* trigonal Zr2SnPtSe8 [P3m1], neutral platinum-on-zirconium antisite (site 1 of 2), 36 atoms/cell: r2SCAN+D3(BJ) computed widest gap near the Fermi level 0.386 eV, computed gap between filled and empty levels 0.386 eV
* Cd8S5SeTe2 [Pmm2], Mn substituting for Cd (site 1 of 6), 1 in 16: DD-RSH-CAM computed widest gap near the Fermi level 1.679 eV, computed gap between filled and empty levels 1.679 eV, net spin moment of the cell 5 μB, largest spin moment on one atom 4.602 μB
* orthorhombic Ca4PdN2 [Cmcm], barium atom occupying a calcium lattice site (4-fold site), sublattice concentration 1/16: LDA (remark: doubtful: it includes the strain energy of another functional's geometry) substitution energy 0.8 eV
* tetragonal HfTe4 [P4/mcc], (110) facet, 18.4 Å thick film: PBEsol computed band gap 0.0 eV
* WMo3SSe7 [P3m1], Bi substituting for Mo (site 1 of 3), 1 in 12: HSE06 (remark: doubtful: the moment doesn't fit the electron count, so bands are partly filled on this k-mesh) net spin moment of the cell 1.5 μB, largest spin moment on one atom 0.329 μB
* monoclinic InGa2AlS6 [C2/c], (001) facet, 9.3 Å thick film: r2SCAN ionization energy 6.7 eV
* Ti2InN MAX phase, (11-20) facet, 7.6 Å thick film: PBEsol surface energy 2.0 J/m2
* rhombohedral Mg4RhPd2Ag [R-3m], neutral magnesium-on-silver antisite, 32 atoms/cell: LDA density of states within about 0.4 eV of the Fermi level 0.405 states/eV per atom
* VRuCoGa [F-43m]: MACE-MPA-0 (machine-learned potential) volume 13 Å³/atom
* Fe3Pt13 [Amm2], neutral Fe vacancy (next to 3 Fe and 9 Pt), 32-atom cell, Fe-rich: PBEsol formation energy 1.7 eV
* PtV2Te6 [C2/m]: HISS density of states within about 0.2 eV of the Fermi level 0.306 states/eV per atom, spin polarisation near the Fermi level 11.71 %, largest spin moment on one atom 2.038 μB
* rhombohedral La3ScO6 [R-3]: DD-RSH-CAM computed widest gap near the Fermi level 6.931 eV, computed gap between filled and empty levels 6.931 eV
* orthorhombic Ba3Mg6CuAg2In3 [Fmm2]: PBEsol density 4.865 g/cm³, mean distance to the nearest neighbour 2.888 Å, lattice constant a 6.915 Å, lattice constant b 20.82 Å, lattice constant c 11.20 Å, mean distance from Ag to its 5 nearest neighbours 2.789 Å
* tetragonal TaPt [P4/mmm], (101) facet, 9.2 Å thick film: r2SCAN+SOC work function 4.9 eV
* tetragonal Fe2MnSnN [P4/mmm]: r2SCAN density of states within about 0.4 eV of the Fermi level 0.654 states/eV per atom, spin polarisation near the Fermi level -55.64 %, largest spin moment on one atom 3.251 μB
* Cu2ZrTe3 [C2/m]: PBEsol formation energy -0.5 eV/atom
* orthorhombic PdAgO3 [Cmmm], neutral oxygen vacancy (3-fold site), 30 atoms/cell: PBEsol (remark: doubtful: the average over energy may be far from the value at the Fermi level itself, and can even change the other way) density of states within about 0.4 eV of the Fermi level 0.420 states/eV per atom
* BaPdAg2 [R-3m], (11-20) surface, 4.6 Å film: r2SCAN work function 2.6 eV
* NiAgIn4 [P4/mmm], neutral In vacancy, 24-atom cell: PBEsol density of states within about 0.4 eV of the Fermi level 0.426 states/eV per atom
* Ta4Al2CN [P-3m1], (11-20) surface, 7.5 Å film: r2SCAN+SOC density of states within about 0.2 eV of the Fermi level 0.538 states/eV per atom
* monoclinic Gd2Ge2O7 [C2/m], neutral oxygen vacancy (site 3 of 3), 33 atoms/cell: HSE06 computed widest gap near the Fermi level 4.343 eV, computed gap between filled and empty levels 4.343 eV, net spin moment of the cell 42 μB, largest spin moment on one atom 6.926 μB
* Np [P4/nmm]: WC (remark: doubtful) mean Fermi velocity 2.107 10⁵ m/s
* hexagonal CaPd3Au2 [P6/mmm]: mBEEF (remark: doubtful: it includes the strain energy of another functional's geometry) formation energy -0.5 eV/atom
* orthorhombic ZrRh [Cmcm]: optPBE-vdW computed band gap 0.0 eV; vs experiment: ZrRh (phase not stated): band gap 0 eV (a metal, no gap)